Simulation summary

## ordered Ti₃Sn₀.₅Ge₀.₅N in Amm2, no. 38, SL with (m, n) = (1, 1)
r2SCAN meta-GGA results
mean distance from Sn to its 8 nearest neighbours: 2.814 Å